DFT results

With r2SCAN meta-GGA, we obtain for an O atom (bonded to 1 Ga and 2 Zn at 1.82 to 2.04 Å) in amorphous oxide of Ga and Zn in the atomic ratio 1:1 (defect-free, quenched sample 7) (remark: such values missed their lab check; a learned potential made the glass) a ¹⁷O C_Q of 5.26 MHz and an asymmetry parameter of the nuclear quadrupole interaction of 0.51.